According to DFT-r2SCAN, Sr8ZnSn2 [No. 12] has a ρλ product along the least favorable axis of 149 ×10⁻¹⁶ Ω m² and a current spin polarisation P of 39 %.